Computed values

According to r²SCAN+rVV10//rev-vdW-DF2, the surface step Mo(CH$_{2}$CHCH$_{2}$)$_{2}$* + O* → Mo(CH$_{2}$CHCH$_{2}$)* + CH$_{2}$CH(CH$_{2}$)O* on the (110) face of molybdenum (remark: the same calculation in rev-vdW-DF2 missed its lab check; only an estimate, as no saddle converged) has an activation energy E$_{a}$ (reference: reactants adsorbed separately) of 2.91 eV.
According to optB88-vdW//rev-vdW-DF2, the reaction Ru(C2H5)Cp(CO)2* + O* → Ru(cyclo[CCHCHCHCH])(C2H5)(CO)2* + OH* on Ru(0001) precovered with 5.0 O per nm² (1.59 nm² cell) (remark: the same calculation in rev-vdW-DF2 missed its lab check on clean surfaces' barriers) has an activation energy E$_{a}$ (reference: reactants adsorbed separately) of 0.98 eV.